Compound	Symmetry	System	Theory	Remark	Result	measured
Ca2LaTaO6	Pc	substitutional silver impurity at the calcium site (4-fold site), 1 in 8	PBEsol	-	calculated widest gap near the Fermi level 3.056 eV; calculated gap between filled and empty levels 0.409 eV	-
ZrTi3PdAu	I4/mmm	-	r2SCAN	-	density of states within about 0.4 eV of the Fermi level 0.737 states/eV per atom; shear modulus (Hill average) 36.60 GPa; Young's modulus (Hill average) 100.8 GPa; energy of mixing from Zr4PdAu and Ti4PdAu in the P4/mmm structure 35.63 meV/atom; Poisson's ratio (Hill average) 0.377; longitudinal speed of sound in a polycrystal 4.679 km/s	-
(100)-oriented Ni2AgSn surface	Ama2	8.8 Å film	rMS-RPBEl	-	density of states within about 0.2 eV of the Fermi level 0.721 states/eV per atom	-
V9Mo	C2/m	-	HSE06	-	density of states within about 0.4 eV of the Fermi level 1.064 states/eV per atom	-
Zr6RhBi2	P-62m	substitutional lead impurity at the bismuth site, 1 in 6	TM	doubtful: it includes the strain energy of another functional's geometry	substitution energy 0.58 eV	-
KInBr3	P-3	substitutional strontium impurity at the potassium site (9-fold site), 1 in 8	r2SCAN	-	substitution energy -0.78 eV	-
Mg2LaAs2	-	(10-11)-oriented film, about 10 Å thick (on the ordered crystal's own axes), with Bi for the outermost As	vdW-DF	-	density of states within about 0.2 eV of the Fermi level 0.562 states/eV per atom	-
Al3B2As5	Imm2	-	PET-OMat-S+D3(BJ) (machine-learned potential)	-	shear modulus (Hill average) 56.41 GPa; Young's modulus (Hill average) 139.9 GPa; Poisson's ratio (Hill average) 0.240; Vickers hardness (empirical estimate) 8.517 GPa; longitudinal speed of sound in a polycrystal 6.256 km/s; transverse speed of sound in a polycrystal 3.660 km/s	-
Hf3ZrS5Te3	Pm	neutral sulfur vacancy (site 1 of 5), 24-atom cell	r²SCAN+D3(BJ)	-	calculated gap between filled and empty levels 0.000 eV	-
NaAg2InCl6	R3	substitutional tin impurity at the indium site, 1 in 4	HSE06	doubtful	calculated widest gap near the Fermi level 1.294 eV	-
CuAu5Sn4	-	(110) film, about 12 Å thick, with Ag for the outermost Sn	PBEsol	-	work function 4.55 eV	-
Zr2ZnIn	Pmmm	(110) surface, 9.9 Å film	LDA	doubtful: it includes the strain energy of another functional's geometry	surface energy 1.65 J/m²	-
(100)-oriented BaLaSi2 surface	Cmcm	11.4 Å film	PBEsol	-	work function 3.09 eV	-
romarchite (SnO)	-	substitutional carbon impurity at the oxygen site, 1 in 16	r2SCAN	doubtful: it includes the strain energy of another functional's geometry	substitution energy 6.23 eV	-
Ru4TaNb3C6	P1	-	HSEsol	-	density of states within about 0.4 eV of the Fermi level 0.286 states/eV per atom	-
alpha-ZrSi	Pnma	(110) surface, 9.9 Å film	PBEsol	-	work function 4.02 eV	-
KAuTe2	P4/mbm	(100) surface, 8.0 Å film	LDA	-	ionization energy 5.49 eV	-
Rb3K2CuAs2	R-3m	-	r2SCAN	-	shear modulus (Hill average) 9.03 GPa; Young's modulus (Hill average) 23.40 GPa; elastic constant C11 36.62 GPa; elastic constant C12 13.56 GPa; elastic constant C13 5.06 GPa; elastic constant C33 51.38 GPa	-
VPt3S4Se4	Pm	nanosheet, 2 layers	rVV10	-	largest spin moment on one atom 1.115 μB	-
S	P3221	substitutional silver impurity, 1 in 54	M08-SO	-	calculated gap between filled and empty levels 3.358 eV; net spin moment of the cell 1 μB; largest spin moment on one atom 0.209 μB	-
(110)-oriented Cs3CoH6 surface	Fm-3m	9.3 Å film	r2SCAN	-	surface energy 0.36 J/m²	-
Pb5CdSe3Te3	Pmm2	-	mTASK	-	calculated widest gap near the Fermi level 1.103 eV; calculated gap between filled and empty levels 1.103 eV	-
(101)-oriented RbCaF3 surface	P4/mbm	14.5 Å film	PBEsol+D3(BJ)	-	ionization energy 7.45 eV	-
MgAuF5	P-1	neutral fluorine vacancy (site 2 of 3), 28-atom cell	r2SCAN	-	calculated widest gap near the Fermi level 2.310 eV; calculated gap between filled and empty levels 1.452 eV	-
(110)-oriented Ag2PbBr4 surface	C2/m	12.7 Å film	HSE06	-	ionization energy 7.07 eV	-
Sr2RuGa	R3m	substitutional aluminum impurity at the gallium site, 25% Al	AM05	-	density of states within about 0.4 eV of the Fermi level 0.690 states/eV per atom	-
Ga3AlPSb3	Pmm2	neutral phosphorus vacancy, 32-atom cell	PBEsol	-	mean outward shift of the defect site's first shell of neighbours -0.288 Å; largest shift of a host atom 0.531 Å	-
Zr6VGa2	-	(10-10)-oriented film, about 13 Å thick (on the ordered crystal's own axes), with In for the outermost Ga	LDA	-	density of states within about 0.2 eV of the Fermi level 1.191 states/eV per atom	-
cubic perovskite SrFeO3	-	-	OFR2	-	density of states within about 0.4 eV of the Fermi level 0.240 states/eV per atom; spin polarisation near the Fermi level -33.04 %; largest spin moment on one atom 2.832 μB	ordered moment 2.7 μB (cubic perovskite, for Fe, 77 K, stoichiometric, helical order)
BeCdZnTe3	P3m1	-	WC	-	hole mass (harmonic mean over directions) 0.242 m_e	-
Mn2Fe3Co2	C2/m	(110) surface, 3.8 Å film	MEAM (force field)	-	surface energy 1.96 J/m²	-
CdHg2SeO6	P-1	substitutional nitrogen impurity at the oxygen site (site 1 of 6), 1 in 24	mBEEF	doubtful: it includes the strain energy of another functional's geometry	substitution energy 4.51 eV	-